A 2D slab of orthorhombic Zr₃HfSe₈ (space group Pmm2) (2-layer slab) was studied in PBE+D3(BJ), where its cleaving energy equals 0.4 J/m2. A 2D slab of α-tin monoselenide (space group Pnma) (3-layer slab) was studied in rev-vdW-DF2 (remark: doubtful), where its cleaving energy equals 0.5 J/m2. A sheet of Zr2SnPtS8 (space group C2/m) (2 layers) was studied in r2SCAN+D3(BJ), where its cleaving energy equals 0.3 J/m2. A 2D slab of monoclinic InGa₃Se₄ (space group P2₁/m) (3-layer slab) was studied in PET-OMAD-S+D3(BJ) (machine-learned potential), where its cleaving energy equals 0.5 J/m2. Within DFT-LDA, a 2D slab of trigonal zirconium ditelluride (ZrTe₂) (space group P3̄m1) (3-layer slab) is found to have a cleaving energy of 0.4 J/m2. A sheet of WMoO6 (space group Pmc21) (2 layers) was studied in r2SCAN+rVV10, where its cleaving energy equals 0.5 J/m2. Within rev-vdW-DF2, a 2D slab of rhombohedral graphite (carbon) (space group R3̄m) (layer number N = 1) is found to have a cleaving energy of 0.4 J/m2. Within optB88-vdW, a 2D slab of rhombohedral BiSbSeTe₂ (space group R3m) (2-layer slab) is found to have a cleaving energy of 0.4 J/m2. Within rev-vdW-DF2, a 2D slab of monoclinic MnPtS₄ (space group P2/m) (layer number N = 1) is found to have a cleaving energy of 0.4 J/m2. Within PBE+D3(BJ), a sheet of H2P2ZrO6 (space group P-3m1) (1 layer) is found to have a cleaving energy of 0.3 J/m2. Within PET-OMat-S+D3(BJ) (machine-learned potential), a sheet of GaTe (space group R3m) (1 layer) is found to have a cleaving energy of 0.3 J/m2. Within PBE+D3(BJ), a sheet of SnZnTe2 (space group R3m) (1 layer) is found to have a cleaving energy of 0.4 J/m2.